{"formula": "Al3PAs2", "sg": "P3m1", "xc": "GFN1-xTB (tight binding)", "elastic stiffness coefficient c44 [GPa]": 26.40}